Simulation summary

tungsten substituted on the hafnium site at the 180° domain wall on (100) in ferroelectric Pca2_1 HfO₂, defect of charge +2 at (0, 0, 0) in paraelectric parent coordinates, one per 51 Å² of wall, tetragonal pattern unreversed, polar layers unshifted, oxygen staying within its cation tetrahedron as the wall advances by LDA on r²SCAN+rVV10 geometries (remark: not checked against measurements; the fixed cell favours places midway through a step; depends on the cell's width; uncorrected for its images' field, which can attract the wall) => barrier to the wall stepping through the defect in the more favorable direction 0.650 eV, migration barrier for the domain-wall step through the defect, harder direction 0.653 eV, maximum cumulative energy rise as the domain wall passes the defect, easier direction 0.650 eV, overall activation energy for the domain wall to cross the defect, harder direction 0.653 eV